Computed values

With DFT-PBEsol, we obtain for Y6BiSb2O6 in Fmmm (remark: doubtful: it relaxed to a cell whose proportions differ from the given one's by over 8%) a computed E_g of 0.00 eV.

With r2SCAN+D3(BJ), we obtain for a 2D sheet of HfTiSe2Te2 in Cm (3 ML) a density of states N(E) averaged over approximately E_F ± 0.2 eV of 0.208 states/eV per atom.

Calculations on germanium on the silicon site in CaAlSi in I4_1md (1/10 substitution) with DFT-PBEsol yield a density of states N(E) averaged over approximately E_F ± 0.4 eV of 0.373 states/eV per atom.

Calculations on Zr3RhCo2Ga3 in P-62m with DFT (r2SCAN) yield a unit-cell edge length a of 7.032 angstrom, a unit cell dimension c of 3.331 angstrom, a D_calc of 8.189 g cm⁻³, an average distance from each atom to its closest neighbor of 2.610 angstrom and a closest atom–atom distance of 2.551 angstrom.

Calculations on LaPtInGa2 in P4/nmm with r2SCAN+D3(BJ) yield an enthalpy of formation of -0.88 eV/atom.

With hybrid DFT (HSE06), we obtain for a neutral platinum vacancy in MgPtPdAg in Pmmm (32-atom supercell) a density of states N(E) averaged over approximately E_F ± 0.4 eV of 0.265 states/eV per atom.

With DFT-PBEsol, we obtain for Mg4La2PtAg (010) in Amm2 (11.0 Å slab) a density of states N(E) averaged over approximately E_F ± 0.2 eV of 0.735 states/eV per atom.

With r2SCAN+rVV10, we obtain for a 2D sheet of SnBiSe in P3m1 (2 ML) (remark: doubtful) a work function of 3.53 eV.

Calculations on germanium on the ruthenium site in orthorhombic RuB2 (1/8 substitution) with hybrid DFT (HSE06) (remark: doubtful: it includes the strain energy of another functional's geometry) yield a ΔE_sub of 5.15 eV.

With HISS, we obtain for PdNi5 (11-20) in P-6m2 (3.8 Å slab) a density of states N(E) averaged over approximately E_F ± 0.2 eV of 0.247 states/eV per atom, a degree of spin polarisation around E_F of 16.25 % and a highest spin magnetic moment among all atomic sites of 1.010 μB.

With hybrid DFT (HSE06), we obtain for Te substituting for As (site 2 of 3) in Ga5Al2PAs6 in I-4m2 (1 in 12) a computed largest energy gap near the Fermi level of 1.445 eV and a computed HOMO-LUMO gap of 0.000 eV.

With hybrid DFT (HSE06), we obtain for Sr2Pd2Ga (010) in C2/c (11.9 Å slab) a computed E_g of 0.00 eV.